{"formula": "CoAl", "sg": "P2₁3, no. 198", "xc": "EAM (force field)", "volume [Å³/atom]": 14}
{"formula": "Ga₂AlN₃", "sg": "P3m1, no. 156", "xc": "DFT (PBE)", "density [g/cm³]": 5.065, "mean distance to the nearest neighbour [Å]": 1.933, "lattice constant a [Å]": 3.182, "lattice constant c [Å]": 7.795, "mean distance from the N site to its 4 nearest neighbours [Å]": 1.949}
{"formula": "Li2NbBiO6", "sg": "R-3", "case": "-1% biaxial strain in the (11-20) plane", "xc": "DFT (PBEsol)", "volume [Å³/atom]": 11}
{"formula": "MgCd2SeTe2", "sg": "P3m1", "xc": "DFT-LDA", "formation energy [eV/atom]": -0.6}